{"formula": "low-density amorphous InGaZnO4 (4.75 g/cm³) with one O atom replaced by N", "case": "O site coordinated by one Ga (1.88 Å), one Zn (2.01 Å) and two In (2.26, 2.45 Å) in the pristine host, Fermi level at CBM, relative to ½N2 and ½O2", "xc": "HSE06", "remark": "a learned potential made the glass; not checked against measurements, and a related check on crystals missed; one site in one model", "E^f (q = +1) [eV]": 4.84, "E^f (q = -1) [eV]": 3.29}
{"formula": "(101) surface of α-cristobalite SiO2 bearing 2.4 trimethylsiloxy and 2.4 OH groups per square nanometer", "case": "O atom (in OH; bonded to H, and to C of the surface; accepting an H bond from O, donating an H bond to O) of reacted H2O2 (split into CH4O (with CH3 from the slab, with no bond to the surface) and OH (on Si)), coverage = 0.61/nm2", "xc": "r²SCAN+rVV10", "remark": "one of several forms of this termination; other products may be lower", "internuclear distance of the oxygen-hydrogen bond [Å]": 0.97, "O–C(surf) bond length [Å]": 1.43, "hydrogen-bond distance from the donated H to the O acceptor [Å]": 1.98, "d(H···A) of the H-bond accepted from O [Å]": 1.75, "height relative to the topmost heavy atom of the surface before adsorption [Å]": -1.0}
{"formula": "gas-phase dissociative electron attachment e⁻ + PH2(OtBu) → PH(OtBu) + H⁻", "xc": "CCSD(T)//ωB97X-D3(BJ)", "remark": "not checked against measurements", "Eth (thermochemical, 0 K) [eV]": 2.51}
{"formula": "4H-SiC", "sg": "P63mc, hexagonal", "case": "Ti interstitial, spin-polarized, total moment 2 μB at charge state +2 and 3 μB at charge state +1", "xc": "HISS", "remark": "such values missed their lab check", "reorganization energy in charge state +2, from the optimized geometry of charge state +1 [eV]": 0.36, "dimensionless Huang–Rhys coupling constant S for the defect relaxing in charge state +2 from its charge +1 geometry": 4.9, "ħΩ (charge +2, +2/+1 configuration coordinate) [meV]": 66, "reorganization energy in charge state +1, from the optimized geometry of charge state +2 [eV]": 0.34, "dimensionless Huang–Rhys coupling constant S for the defect relaxing in charge state +1 from its charge +2 geometry": 4.6, "ħΩ (charge +1, +2/+1 configuration coordinate) [meV]": 66}
{"formula": "WSi2", "sg": "I4/mmm, tetragonal", "case": "(0 0 1) facet, outer planes as cut: Si/Si/W/Si at depths of 0.0/1.3/2.6/3.9 Å, axes: 3.2 × 3.2 × 7.9 Å", "xc": "r²SCAN+rVV10//rev-vdW-DF2", "remark": "not checked against measurements", "surface energy σ (at mid-range chemical potentials) [J/m2]": 3.39}
{"formula": "pristine Ru(0001)", "case": "(ethylcyclopentadienyl)(pyrrolyl)ruthenium adsorbed on a full inhibitor layer of aniline (bound by aniline → C6H6N* + ½ H2; 1.9 per nm²), less one molecule per cell,, A = 1.57 nm² per cell", "xc": "r²SCAN+rVV10", "nearest-neighbor distance from the molecule's N to surface Ru [Å]": 2.10, "closest Ru···Ru contact between the adsorbed molecule and the surface [Å]": 2.55, "vertical distance of the precursor's Ru above the undisturbed layer's highest heavy atom [Å]": 0.0, "Bader net charge of the adsorbate [e]": -0.42}
{"formula": "Si(111)–SiO2 interface", "case": "O atom (bonded to 2 Si at 1.59 to 1.60 Å with an angle of 164°; 6.0 Å into the amorphous SiO2 from the interface) in a stack", "xc": "HSE06", "remark": "one small model of the interface", "O IAO charge (ground state) [e]": -0.92}
{"formula": "gas-phase reaction SnMe3(SiH3) → SnMe2(SiH3) + Me", "xc": "a collision-limit estimate on PBE0-D3(BJ)", "remark": "not checked against measurements", "upper-limit estimate of log10(k∞ / s⁻¹) at T = 200 °C": -11.8, "upper-limit estimate of log10(k∞ / s⁻¹) at T = 300 °C": -6.5, "upper-limit estimate of log10(k∞ / s⁻¹) at T = 400 °C": -2.7}
{"formula": "P21/c ZrO2 with 12.5% of the cations replaced by La and 12.5% by Ta", "case": "fully relaxed Zr24La4Ta4O64 supercell, one special quasi-random structure", "xc": "r²SCAN+rVV10", "tr(ε^S)/3 (static, relative)": 22.6, "ε_min^S (static, smallest principal value)": 17.7, "intermediate principal component of the static permittivity tensor (clamped)": 24.0, "largest principal static relative permittivity ε^S": 26.1}
{"formula": "Si0.5Ge0.5(100), with OH on each dimer's Si and H on its Ge, on alternate sides of the row", "case": "O atom (in Cl2HMoO2; bonded to Mo; accepting an H bond from O) of reacted MoO2Cl2 (split into Cl2MoO (on Ge and H) and O (on Ge and Si)), coverage 0.82 per nm²", "xc": "r²SCAN ΔSCF on r²SCAN+rVV10 geometries", "remark": "its lab check passed, but had no case like this; one random arrangement of the alloy; other products may be lower; less sure, as electrons probably drifted into a level that the hole pulls down", "O 1s core ionization energy (relative to the vacuum level of the surface with no adsorbate, calibrated using one experimental peak) [eV]": 535.61}
{"formula": "Zn substituting for Sc at the Σ5 (210)[001] symmetric tilt grain boundary in L12 Al3Sc", "case": "0.89 solute atoms per nm²", "xc": "LAK + Landauer transport", "remark": "the same calculation in r2SCAN missed its lab check on pure metals' clean boundaries; may not be converged", "change in specific resistance relative to the clean grain boundary [fΩ m²]": 0.16, "RA [fΩ m²]": 1.72, "mean electron reflectance [%]": 49.7, "Landauer conductance per unit cross-sectional area [×10¹⁵ S/m²]": 0.2893}
{"formula": "fluorite-type CoSi2", "case": "Co on the Si site", "xc": "PBEsol", "remark": "not checked against measurements", "ΔEf at a hydrostatic volume change ΔV/V0 = -1.5% [meV]": -16, "ΔEf at a hydrostatic volume change ΔV/V0 = +1.5% [meV]": 15, "change in defect formation energy at -2% biaxial strain in the (001) plane [meV]": -21, "change in defect formation energy at +2% biaxial strain in the (001) plane [meV]": 12, "change in defect formation energy at -1% strain under uniaxial stress along [100] [meV]": -3, "change in defect formation energy at +1% strain under uniaxial stress along [100] [meV]": 2}
{"formula": "the gas-phase dissociation AsCl2⁻ → AsCl⁻ + Cl", "xc": "ωB97M-V//ωB97X-D3(BJ)", "remark": "not checked against measurements; a ground state's spin is unsure", "D(0 K) [eV]": 3.63}
{"formula": "one Pt adatom on free-standing monolayer 1H-MoS2 with one Mo replaced by Re", "xc": "RPBE on r²SCAN+rVV10 geometries", "remark": "the same calculation in r2SCAN+rVV10 missed its lab check; the top is a crossing of two electronic states", "transition-state energy for penetration relative to the free atom [eV]": 1.97, "energy relative to an adatom on the pristine sheet at the transition state for passing through [eV]": 4.11}
{"formula": "SiMeCl3 adsorbed on hydroxylated monoclinic ZrO2(-111), with 4.5 bridging OH per nm²", "case": "molecularly adsorbed at 0.75 per nm²", "xc": "r²SCAN+rVV10", "remark": "not checked against measurements; partly dissociated, with a bond stretched by over 18%; at best metastable, as a reacted form is lower in r2SCAN+rVV10; a bond of the surface opens", "E_ads (negative for stable adsorption) [eV]": -1.81}
{"formula": "LaIrSi-type BaPtAs", "case": "r2SCAN-relaxed structure", "xc": "LAK", "remark": "without dispersion, so weakly bound layers or chains may lie too far apart", "G/A (ballistic) across (001) [×10¹⁵ S/m²]": 0.111, "G/A (ballistic) across (110) [×10¹⁵ S/m²]": 0.111, "G/A (ballistic) across (111) [×10¹⁵ S/m²]": 0.112}